DFT results

| compound | space group | case | theory | remark | surface energy [J/m2] |
|---|---|---|---|---|---|
| B2 NpTe (110) surface | - | 15.7 Å film | PBEsol | - | 0.77 |
| Zr5S2 (001) surface | C2/c | 12.7 Å film | MACE-MPA-0 (machine-learned potential) | - | 1.39 |
| Bi3SbSe6 (010) surface | P21/m | 8.2 Å film | PBEsol | - | 0.28 |
| Sc3Pd2Zn3 (10-10) surface | P-62m | 17.9 Å film | PBEsol | - | 1.68 |
| CoAg (11-20) surface | P3m1 | 6.7 Å film | PBEsol | - | 1.48 |
| SrHOCl (11-20) surface | P63mc | 4.1 Å film | PBEsol | - | 0.46 |
| Sc4STe5 (010) surface | C2/m | 7.8 Å film | MS-B86bl | doubtful: it includes the strain energy of another functional's geometry | 0.41 |
| La4Ag3Sn (100) surface | I4/mmm | 13.5 Å film | PET-OMat-S (machine-learned potential) | - | 0.63 |
| ThPtIn (10-10) surface | P-62m | 19.5 Å film | r2SCAN | - | 1.47 |
| Rb2CaCl2I2 (100) surface | I4/mmm | 13.3 Å film | optB88-vdW | doubtful: it includes the strain energy of another functional's geometry | 0.31 |
| ZnVO3 (010) surface | Cmcm | 15.2 Å film | r2SCAN | - | 0.81 |
| SrScP (100) surface | P4/nmm | 16.6 Å film | r2SCAN | - | 0.84 |